Computed values

formula  system  theory  remark  result
hydroxylated monoclinic HfO2(001), with 7.6 bridging OH per nm²  surface Hf atom (bonded to 6 O, and to N of the adsorbate; 1.1 Å below the adsorbate-free surface's top heavy atom) beside intact adsorbed N2H4, coverage 0.95 per nm²  HSE06 ΔSCF on r2SCAN+rVV10 geometries  its lab check passed, but had no case like this; its calibration, in a metal, may not carry over; less sure for a transition metal in a compound  core-level Hf 4f7/2 binding energy (from the vacuum level of the adsorbate-free surface, calibrated to one measured line) 21.38 eV
(101)-oriented alpha-cristobalite SiO2 with 4.9 Q3 Si-OH surface sites per nm²  band of the umbrella of CH3 bonded to Si (3 modes per cell) at the reacting site before the step O-SiMe3* + WF6 → O-WF5* + SiMe3F (earlier: SiMe3(NMe2) binds at O-H and loses NMe2 as HNMe2), 1.6 nm² cell  r2SCAN+rVV10  such values missed their lab check in r2SCAN+rVV10  harmonic wavenumber of the band's lowest mode 1268 cm-1; harmonic wavenumber of the band's highest mode 1279 cm-1